First-principles data

sodium indium niobium oxide (Na26InNb7O32) (P1)
functional: DFT (r2SCAN)
magnetic moment: 0.00 Bohr magnetons per atom

magnesium tin selenide (Mg2Sn5Se12) (P2/m)
functional: DFT (r2SCAN)
magnetic moment: 0.00 Bohr magnetons per atom

MoSi7Se8S7Cl (P1)
functional: r²SCAN+rVV10
remark: the magnetic order is undecided
magnetic moment: 0.12 Bohr magnetons per atom

Mn2O3 (manganese(III) oxide) (C2/c)
functional: hybrid DFT (HSE06)
magnetic moment: 0.00 Bohr magnetons per atom

CuAu-ordered copper indium sulfide
functional: DFT (r2SCAN)
magnetic moment: 0.00 Bohr magnetons per atom

Ta41Si23 (P422)
functional: DFT (r2SCAN)
magnetic moment: 0.00 Bohr magnetons per atom

zinc gallium oxide (Zn13Ga2O16) (I4/mmm)
functional: DFT (r2SCAN)
magnetic moment: 0.00 Bohr magnetons per atom

scandium hafnium tantalum germanide (ScHf6TaGe16) (C2)
functional: DFT (PBEsol)
magnetic moment: 0.00 Bohr magnetons per atom

SbO2F (C2/c)
functional: r²SCAN+rVV10
magnetic moment: 0.00 Bohr magnetons per atom

stannite CZTS
functional: r²SCANh
magnetic moment: 0.00 Bohr magnetons per atom

BC9N2 (Pm)
functional: r²SCAN+rVV10
magnetic moment: 0.01 Bohr magnetons per atom

scandium carbide (Sc4C3) (I-43d)
functional: r²SCAN+rVV10
magnetic moment: 0.00 Bohr magnetons per atom

lanthanum nickel sulfide (La2Ni2S) (R-3m)
functional: DFT (PBEsol)
magnetic moment: 0.00 Bohr magnetons per atom

RbBaSbO4 (P212121)
functional: DFT (r2SCAN)
magnetic moment: 0.00 Bohr magnetons per atom

rubidium yttrium sulfide (Rb2Y2S3) (R-3m)
functional: rev-vdW-DF2
magnetic moment: 0.00 Bohr magnetons per atom

Sr2GeSiP4 (I-4)
functional: HSEsol
magnetic moment: 0.00 Bohr magnetons per atom

CaAl4 (I4/mmm)
functional: DFT (r2SCAN)
magnetic moment: 0.00 Bohr magnetons per atom

Ta3Au2 intermetallic (I4/mmm)
functional: optB86b-vdW
magnetic moment: 0.00 Bohr magnetons per atom

Na2PtCuAl4Ge2 (I4/mmm)
functional: DFT (r2SCAN)
magnetic moment: 0.00 Bohr magnetons per atom

nickel tin telluride (Ni2Sn4Te) (R-3m)
functional: DFT (r2SCAN)
magnetic moment: 0.00 Bohr magnetons per atom

ordered Hf0.5Ti0.5O2 (P-1)
functional: DFT (r2SCAN)
magnetic moment: 0.00 Bohr magnetons per atom

BaLa3Ga4 intermetallic (Pmmn)
functional: r²SCAN+rVV10
magnetic moment: 0.00 Bohr magnetons per atom

barium praseodymium aluminum oxide (BaPrAlO4) (P212121)
functional: DFT (r2SCAN)
remark: 4f moments left out
magnetic moment: 0.00 Bohr magnetons per atom

barium nickel arsenide (BaNi3As2) (C2/m)
functional: DFT (r2SCAN)
magnetic moment: 0.00 Bohr magnetons per atom

lanthanum copper selenide (LaCuSe2) (P21/c)
functional: DFT (r2SCAN)
magnetic moment: 0.00 Bohr magnetons per atom

cadmium tin oxide (CdSn3O7) (P-1)
functional: hybrid DFT (HSE06)
magnetic moment: 0.00 Bohr magnetons per atom

RhAuSn3 intermetallic (P3m1)
functional: DFT (r2SCAN)
magnetic moment: 0.00 Bohr magnetons per atom

lithium titanium nitride (Li11Ti24N36) (Cmmm)
functional: DFT (r2SCAN)
magnetic moment: 0.00 Bohr magnetons per atom

Hf3TiO2N4 (Ibca)
functional: DFT (r2SCAN)
magnetic moment: 0.00 Bohr magnetons per atom

La4ZnO4TeSe2 (I-4m2)
functional: DFT (r2SCAN)
magnetic moment: 0.00 Bohr magnetons per atom

Co2OsGe4Te2 (Pc)
functional: DFT (r2SCAN)
magnetic moment: 0.00 Bohr magnetons per atom

Sb8Te (R3)
functional: r²SCAN+D4
magnetic moment: 0.00 Bohr magnetons per atom